Calculated properties

crystal & space group & case & functional & remark & result \\
\hline
wurtzite AlN & P63mc & interstitial Zn, charge +2, no free-carrier scattering, averaged over directions & r2SCAN + T-matrix and Boltzmann transport & this method missed its lab check on dopants that give free carriers; the defect's scattering is probably a little low & defect concentration for a 10% reduction in lattice thermal conductivity at room temperature 2.8e+18 per cm³; defect concentration for a 50% reduction in lattice thermal conductivity at room temperature 4.4e+19 per cm³ \\
4H-SiC & P63mc & Fe on Si's site, 4H polytype, hexagonal (h) Si site, neutral, averaged over directions & r2SCAN + T-matrix and Boltzmann transport & this method missed its lab check & defect concentration for a 10% reduction in lattice thermal conductivity at room temperature 8.1e+18 per cm³; defect concentration for a 50% reduction in lattice thermal conductivity at room temperature 1.7e+20 per cm³ \\
cassiterite (SnO$_2$) & - & vacancy on the Sn sublattice, direction-averaged, defect charge -4, carrier-phonon scattering not included & HSE06 (partly with r2SCAN force constants) + T-matrix and Boltzmann transport & the same calculation in r2SCAN missed its lab check on dopants that give free carriers; the defect's scattering is probably a little low; the change in the bonds probably reaches beyond the atoms calculated; a lower structure may have been missed; this charge state may not be the stable one & defect concentration for a 10% reduction in lattice thermal conductivity at room temperature 8.5e+18 per cm³; defect concentration for a 50% reduction in lattice thermal conductivity at room temperature 1.1e+20 per cm³ \\
GaInZnO$_4$ & R3m & Ga-site Mg, modeled as ordered, net charge -1 per defect, ignoring phonon scattering by free carriers, mean over all directions & HSE06 (partly with r2SCAN force constants) + T-matrix and Boltzmann transport & the same calculation in r2SCAN missed its lab check on dopants that give free carriers; the defect's scattering is probably a little low; the real, disordered material conducts heat much less well & defect concentration for a 10% reduction in lattice thermal conductivity at room temperature 2.9e+20 per cm³ \\
β-Si3N4 & P63/m & As on Si's site, charge +1, no free-carrier scattering, averaged over directions & r2SCAN + T-matrix and Boltzmann transport & this method missed its lab check on dopants that give free carriers; the defect's scattering is probably a little low; this method makes the pure crystal's conductivity far too high; a defect's relative effect may be much too large & defect concentration for a 10% reduction in lattice thermal conductivity at room temperature 9.5e+18 per cm³; defect concentration for a 50% reduction in lattice thermal conductivity at room temperature 1.4e+20 per cm³ \\
C & Fd-3m & interstitial Mg, charge +2, no free-carrier scattering & HSE06 (partly with r2SCAN force constants) + T-matrix and Boltzmann transport & the same calculation in r2SCAN missed its lab check on dopants that give free carriers; from a small supercell, whose images affect the defect strongly & defect concentration for a 10% reduction in lattice thermal conductivity at room temperature 1.3e+18 per cm³; defect concentration for a 50% reduction in lattice thermal conductivity at room temperature 1.8e+19 per cm³ \\
β-Ga$_2$O$_3$ & - & Ga-site B, boron relaxed away from the tetrahedral gallium site, charge-neutral, mean over crystal directions & r2SCAN + T-matrix and Boltzmann transport & this method missed its lab check & defect concentration for a 10% reduction in lattice thermal conductivity at room temperature 6.5e+19 per cm³ \\
c-BN & - & N-site Si, q = -1, no scattering by free electrons or holes & HSE06 (partly with r2SCAN force constants) + T-matrix and Boltzmann transport & the same calculation in r2SCAN missed its lab check on dopants that give free carriers; the defect's scattering is probably a little low & defect concentration for a 10% reduction in lattice thermal conductivity at room temperature 7.8e+18 per cm³; defect concentration for a 50% reduction in lattice thermal conductivity at room temperature 1.6e+20 per cm³ \\